First-principles data

Task: estimate the DFT (r2SCAN) result for interstitial Sb in amorphous AlN (for q = 0, averaged over cells with only the lowest-energy site of each counted) (remark: a learned potential made the glass; charge or spin leaves the guest in some cells).
Answer: net atomic charge of Sb from Bader analysis -0.11 e and total magnetic moment 1 μ_B